First-principles data

Li6Rh2O7 [P-1] by r²SCAN → hole effective mass at 14° from the normal to the bc plane 1.9 m_0, hole effective mass at 13° from the normal to the ab plane 2.6 m_0, hole effective mass m_h* at 17° from [010] 5.2 m_0
CaRu2Ga2B [P4/mmm] by r²SCAN → mean Bader basin volume V_Bader of Ca 13.5 Å^3, mean Bader basin volume V_Bader of Ru 18.4 Å^3, mean Bader basin volume V_Bader of Ga 17.8 Å^3, mean Bader basin volume V_Bader of B 9.5 Å^3
Ca2PdZn6 [P-3m1] by r²SCAN → bare plasma frequency ω_pl 5.02 eV, square root of the mean-square Fermi velocity 6.70 ×10⁵ m/s, ρλ 14.1 ×10⁻¹⁶ Ω m², lowest plasma frequency ω_p 4.57 eV, highest plasma frequency ω_p in any direction 5.23 eV, resistivity × MFP along the best axis 13.2 ×10⁻¹⁶ Ω m²
Ca2Ni2Ga [Immm] by r²SCAN → stiffness coefficient c44 25.5 GPa, stiffness coefficient c55 23.7 GPa, stiffness coefficient c66 47.3 GPa
Ba2LaV3O11 [P21/c] by r²SCAN → electron effective mass for density of states calculations 8.5 m_0, 300 K effective density of conduction-band states N_C 6.2e+20 cm^-3, energy of the next conduction band above the lowest one 0.00 eV, hole mass 10 m_0, DOS effective mass m*_DOS (holes) 14 m_0, effective density of states for holes at room temperature 1.3e+21 cm^-3
LaCo4Si [Cmmm] by r²SCAN → density ρ 7.56 g/cm³
YCu4Ag [F-43m] by r²SCAN → mean Bader basin volume V_Bader of Y 14.1 Å^3, mean Bader basin volume V_Bader of Cu 13.9 Å^3, mean Bader basin volume V_Bader of Ag 19.2 Å^3
K2La2SnS6 [C2/m] by r²SCAN+SOC → valence-band spin splitting 0.00 meV, k-linear spin-splitting coefficient of the valence band 0.00 eV Å, spin splitting Δ_CB 0.00 meV, SOC-induced spin-splitting parameter α (conduction band) 0.00 eV Å
ScTeS [Cmcm] by r²SCAN+rVV10 → rigidity modulus 25.8 GPa, elastic modulus 66.5 GPa, Poisson's ratio (μ) 0.29, density ρ 4.54 g/cm³, K 51.2 GPa, universal anisotropy factor A_U 1.2
triclinic H3BO3 by r²SCAN+rVV10 → average Bader charge of H 0.66 e, average Bader charge of B 2.43 e, average Bader charge of O -1.47 e
ZrTa2Mn3 [P4/mmm] by r²SCAN → Mn spin moment magnitude (with SOC) 0.29 μB, net spin moment with SOC 0.42 μB per formula unit
Hf2V3Rh [R-3m] by r²SCAN → average volume per atom 16 A^3/atom